r2SCAN run on melt-quenched amorphous aluminum silicon hafnium zirconium oxide (Si/(Al+Si+Hf+Zr) = 0.24, Hf/(Al+Si+Hf+Zr) = 0.19, Zr/(Al+Si+Hf+Zr) = 0.11) (remark: a learned potential made the glass) finished: zero-frequency dielectric constant = 11.2
r2SCAN run on amorphous Zn57Mg20Ga14Al9 oxide (remark: a learned potential made the glass) finished: zero-frequency dielectric constant = 10.9
r2SCAN run on melt-quenched amorphous IGTO (Ga:Sn:In = 37:33:30) (remark: a learned potential made the glass) finished: zero-frequency dielectric constant = 13.7
r2SCAN run on melt-quenched amorphous SiAlON (19.8 at.% Si, 19 at.% Al, 47.1 at.% O and 14.1 at.% N) (remark: a learned potential made the glass) finished: zero-frequency dielectric constant = 7.32
r2SCAN run on melt-quenched amorphous indium silicon gallium oxide (Si/(In+Si+Ga) = 0.22, Ga/(In+Si+Ga) = 0.07) (remark: a learned potential made the glass) finished: zero-frequency dielectric constant = 12.3
r2SCAN run on melt-quenched amorphous Ge-S-Te (27 at.% S and 24 at.% Te, balance Ge) (remark: a learned potential made the glass) finished: zero-frequency dielectric constant = 23.5
r2SCAN run on melt-quenched amorphous SiBaAlBON (31.1 at.% Si, 2.2 at.% Ba, 1.9 at.% Al, 1.9 at.% B, 49.1 at.% O and 13.9 at.% N) (remark: a learned potential made the glass) finished: zero-frequency dielectric constant = 5.68
r2SCAN run on amorphous Zn65Mg21Ga7W7 oxide (remark: a learned potential made the glass) finished: zero-frequency dielectric constant = 12.9
r2SCAN run on melt-quenched amorphous aluminum yttrium hafnium tantalum oxide (Y/(Al+Y+Hf+Ta) = 0.25, Hf/(Al+Y+Hf+Ta) = 0.13, Ta/(Al+Y+Hf+Ta) = 0.06) (remark: a learned potential made the glass) finished: zero-frequency dielectric constant = 13.8
r2SCAN run on melt-quenched amorphous AlHfZrON (13.6 at.% Al, 12.9 at.% Hf, 10.3 at.% Zr, 55.6 at.% O and 7.6 at.% N) (remark: a learned potential made the glass) finished: zero-frequency dielectric constant = 16.6
r2SCAN run on melt-quenched amorphous Te-Sb-Si-Ge (25 at.% Sb, 13 at.% Si and 11 at.% Ge, balance Te) (remark: a learned potential made the glass) finished: zero-frequency dielectric constant = 28.8
r2SCAN run on amorphous La49Ti23Zr16Sc12 oxide (remark: a learned potential made the glass) finished: zero-frequency dielectric constant = 25.1
r2SCAN run on melt-quenched amorphous Se-Sb-Te-Ga (30 at.% Sb, 25 at.% Te and 12 at.% Ga, balance Se) (remark: a learned potential made the glass) finished: zero-frequency dielectric constant = 29.1
r2SCAN run on melt-quenched amorphous SiAlON (37 at.% Si, 5.5 at.% Al, 7.5 at.% O and 50 at.% N) (remark: a learned potential made the glass) finished: zero-frequency dielectric constant = 8.55
r2SCAN run on melt-quenched amorphous SiN1.174 (mass density 2.934 g cm⁻³) (remark: a learned potential made the glass) finished: zero-frequency dielectric constant = 11.3
r2SCAN run on melt-quenched amorphous tantalum germanium silicon niobium oxide (Ge/(Ta+Ge+Si+Nb) = 0.3, Si/(Ta+Ge+Si+Nb) = 0.24, Nb/(Ta+Ge+Si+Nb) = 0.15) (remark: a learned potential made the glass) finished: zero-frequency dielectric constant = 9.56
r2SCAN run on melt-quenched amorphous aluminum zinc indium oxide (Zn/(Al+Zn+In) = 0.34, In/(Al+Zn+In) = 0.26) (remark: a learned potential made the glass) finished: zero-frequency dielectric constant = 11.3
r2SCAN run on melt-quenched amorphous tin gallium hafnium oxide (Ga/(Sn+Ga+Hf) = 0.18, Hf/(Sn+Ga+Hf) = 0.12) (remark: a learned potential made the glass) finished: zero-frequency dielectric constant = 15.3
r2SCAN run on amorphous In91Ge9 oxide (remark: a learned potential made the glass) finished: zero-frequency dielectric constant = 16.9
r2SCAN run on amorphous Sn65Si30In5 oxide (remark: a learned potential made the glass) finished: zero-frequency dielectric constant = 11.2
r2SCAN run on melt-quenched amorphous hafnium yttrium silicon strontium oxide (Y/(Hf+Y+Si+Sr) = 0.27, Si/(Hf+Y+Si+Sr) = 0.21, Sr/(Hf+Y+Si+Sr) = 0.18) (remark: a learned potential made the glass) finished: zero-frequency dielectric constant = 14.7
r2SCAN run on melt-quenched amorphous silicon magnesium aluminum oxide (Mg/(Si+Mg+Al) = 0.32, Al/(Si+Mg+Al) = 0.08) (remark: a learned potential made the glass) finished: zero-frequency dielectric constant = 6.10
r2SCAN run on melt-quenched amorphous indium tin germanium zinc oxide (Sn/(In+Sn+Ge+Zn) = 0.29, Ge/(In+Sn+Ge+Zn) = 0.19, Zn/(In+Sn+Ge+Zn) = 0.12) (remark: a learned potential made the glass) finished: zero-frequency dielectric constant = 13.2
r2SCAN run on melt-quenched amorphous AlSiON (24.6 at.% Al, 15.1 at.% Si, 47.1 at.% O and 13.3 at.% N) (remark: a learned potential made the glass) finished: zero-frequency dielectric constant = 7.60